Computed values

With DFT-r2SCAN, we obtain for the (110) surface of Mg3Pd2In (space group P4/mmm) (8.7 Å film) a mean distance to the closest neighbouring atom of 2.757 Å, a film thickness (nucleus to nucleus) of 6.857 Å and a shortest interatomic distance of 2.611 Å.